Fe4Pd15Pt in P4/mmm
functional: r²SCAN + SOC
MAE density: -0.28 MJ/m³
magnetic anisotropy energy (MAE): -0.13 meV per magnetic atom

3R-MoS2, Nb_Mo defect, optimal growth conditions for forming the defect
functional: r²SCAN+rVV10 with HSE06 band edges
E_form (EF at midgap): -0.51 eV

SiNF in #31
functional: r²SCAN and r²SCAN+rVV10
remark: signs depend on the cell's orientation
electronic part of the linear electro-optic coefficient r33: -0.27 pm/V

ScTaMn4 in R3m
functional: r2SCAN
elastic constant C11: 209 GPa
elastic constant C12: 5.0 GPa
elastic constant C13: 22.1 GPa

hcp Zr
functional: r2SCAN
average Bader charge of Zr: 0.01 e

Mg3AuIn in #221
functional: r2SCAN
principal EFG component Vzz at the Au site: -17.3 ×10²¹ V/m²
EFG asymmetry parameter η at the Au site: 0.00
absolute value of the nuclear quadrupole coupling constant of gold: 229 MHz
highest Au NQR frequency: 115 MHz

ZnAu2(SO4)4 in Fdd2, 197Au Mössbauer spectrum
functional: r2SCAN
nuclear quadrupole splitting of Au: -0.69 mm/s
principal EFG component Vzz at the Au site: -5.83 ×10²¹ V/m²
EFG asymmetry parameter η at the Au site: 0.85

BaCuCrS3 in #63
functional: r²SCAN + SOC
MAE density: 0.014 MJ/m³
magnetic anisotropy energy (MAE): 0.010 meV per magnetic atom